First-principles data

Q: What does r2SCAN+D3(BJ)-ATM give for a neutral Al vacancy defect ($\mathrm{Vac_{Al}}$) in monoclinic Al$_{2}$Zr$_{5}$C$_{3}$ [C2/m, #12] (relative to the pure elements, supercell of 30 atoms) (remark: doubtful: it includes the strain energy of another functional's geometry)?
A: The formation energy is 2.79 eV.

Q: What does PET-OMAD-S (machine-learned potential) give for a neutral Sb vacancy defect ($\mathrm{Vac_{Sb}}$) in orthorhombic AlGa$_{2}$As$_{2}$Sb [Imm2, #44] (relative to the pure elements, supercell of 30 atoms)?
A: The formation energy is 2.08 eV.

Task: estimate the GGA-PBE result for a neutral Ni-on-Al antisite ($\mathrm{Ni_{Al}}$) in rhombohedral AlNi [R$\bar{3}$m, #166] (+1.6% equibiaxial strain in (0001) ∥ cubic {111}, supercell size: 32 atoms, μ at the Al-rich limit).
Answer: formation energy 1.33 eV

Task: estimate the DFT-LDA result for a neutral Se vacancy (site 1 of 2) in NbSe2 [P63/mmc] (36-atom cell, Nb-rich) (remark: doubtful: it includes the strain energy of another functional's geometry).
Answer: formation energy 0.72 eV

Q: What does GGA-PBEsol give for a neutral Cd-on-Zn antisite ($\mathrm{Cd_{Zn}}$) (site 1 of 2) in monoclinic Zn$_{2}$Cd$_{2}$MgS$_{5}$ [Cm, #8] (relative to the pure elements, supercell of 30 atoms)?
A: The formation energy is 0.27 eV.

Q: What does rSCAN give for a neutral Se-on-Te antisite ($\mathrm{Se_{Te}}$) in monoclinic Ag$_{4}$SeTe [Pc, #7] (relative to the pure elements, supercell of 24 atoms) (remark: doubtful: it includes the strain energy of another functional's geometry)?
A: The formation energy is -0.21 eV.

Q: What does GGA-PBEsol give for a neutral Cu-on-Se antisite ($\mathrm{Cu_{Se}}$) in alpha-InCuSe$_{2}$ (relative to the pure elements, supercell of 32 atoms)?
A: The formation energy is 2.86 eV.

Q: What does r²SCAN give for a neutral Y vacancy defect ($\mathrm{Vac_{Y}}$) in hexagonal Ru$_{3}$YB$_{2}$ [P6/mmm, #191] (relative to the pure elements, supercell of 36 atoms)?
A: The formation energy is 4.29 eV.

Task: estimate the GGA-PBE result for a neutral Ge vacancy defect ($\mathrm{Vac_{Ge}}$) in trigonal GeSi$_{5}$ [P3m1, #156] (supercell size: 24 atoms, chemical potential limit: Ge-rich).
Answer: formation energy 3.24 eV

Task: estimate the GGA-PBEsol result for a neutral Ti vacancy defect ($\mathrm{Va_{Ti}}$) (next to 6 N) in trigonal VTi$_{2}$CN$_{2}$ [P3m1, #156] (relative to the pure elements, supercell of 24 atoms).
Answer: formation energy 3.94 eV

Q: What does GGA-PBE give for a neutral Zr vacancy defect ($\mathrm{Vac_{Zr}}$) in Zr$_{2}$CS MAX phase (relative to the pure elements, supercell of 32 atoms)?
A: The formation energy is 4.60 eV.

Task: estimate the GGA-PBEsol result for a neutral Ge vacancy defect ($\mathrm{Vac_{Ge}}$) (site 14 of 15) in monoclinic Ge$_{15}$Si [Pm, #6] (supercell size: 32 atoms, chemical potential limit: Ge-rich) (remark: doubtful: it includes the strain energy of another functional's geometry).
Answer: formation energy 2.36 eV

Q: What does r²SCAN give for a neutral Br vacancy in LiBr [I4/mmm] (under +2% of biaxial strain in the (001) plane, 32-atom cell, Br-rich) (remark: doubtful: it includes the strain energy of another functional's geometry)?
A: The formation energy is 4.63 eV.

Q: What does SCC-DFTB (tight binding) give for the neutral Si self-interstitial ($\mathrm{Si_{i}}$) in Si-I (relative to the pure elements, supercell of 54 atoms)?
A: The formation energy is 6.44 eV.

Task: estimate the MACE-MPA-0 (machine-learned potential) result for the neutral S self-interstitial ($\mathrm{S_{i}}$) in tetragonal InPS$_{4}$ [I$\bar{4}$, #82] (relative to the pure elements, supercell of 30 atoms).
Answer: formation energy 0.87 eV

Task: estimate the GGA-PBE result for a neutral Ag vacancy defect ($\mathrm{Vac_{Ag}}$) in 3R-AlAgO$_{2}$ (relative to the pure elements, supercell of 28 atoms).
Answer: formation energy 1.15 eV

Task: estimate the SevenNet-0 (machine-learned potential) result for a neutral S vacancy in LiSbS2 [C2/c] (32-atom cell, from the pure elements).
Answer: formation energy -0.02 eV

Task: estimate the MACE-MPA-0 (machine-learned potential) result for a neutral Mo vacancy defect ($\mathrm{Vac_{Mo}}$) in tetragonal MoWSi$_{4}$ [P4/mmm, #123] (relative to the pure elements, supercell of 24 atoms).
Answer: formation energy 3.58 eV

Task: estimate the r²SCAN result for a neutral Al vacancy (5-fold site) in SrAl4 [I4/mmm] (45-atom cell, Al-rich) (remark: doubtful).
Answer: formation energy 1.18 eV

Task: estimate the MACE-MPA-0 (machine-learned potential) result for a neutral O vacancy defect ($\mathrm{Vac_{O}}$) (site 2 of 6) in monoclinic ZnMgO$_{2}$ [Cm, #8] (relative to the pure elements, supercell of 36 atoms).
Answer: formation energy 5.98 eV

Task: estimate the MACE-MPA-0 (machine-learned potential) result for neutral interstitial B ($\mathrm{B_{i}}$) in C14 Al$_{2}$Hf (supercell size: 36 atoms, chemical potential limit: Al-rich).
Answer: formation energy 1.96 eV

Q: What does r2SCAN+D3(BJ)+SOC give for neutral interstitial H ($\mathrm{H_{i}}$) in orthorhombic WTaN$_{2}$ [Pmm2, #25] (relative to the pure elements, supercell of 24 atoms) (remark: doubtful: it includes the strain energy of another functional's geometry)?
A: The formation energy is 1.47 eV.

Task: estimate the PBE+D3(BJ) result for a neutral S-on-Se antisite ($\mathrm{S_{Se}}$) (site 1 of 2) in trigonal Ga$_{3}$InSe$_{2}$S$_{2}$ [P3m1, #156] (relative to the pure elements, supercell of 32 atoms).
Answer: formation energy -0.31 eV

Q: What does GGA-PBE give for a neutral N vacancy defect ($\mathrm{Vac_{N}}$) (next to 2 Sc and 4 Ti) in cubic Ti$_{3}$ScN$_{4}$ [Pm$\bar{3}$m, #221] (relative to the pure elements, supercell of 32 atoms)?
A: The formation energy is 2.87 eV.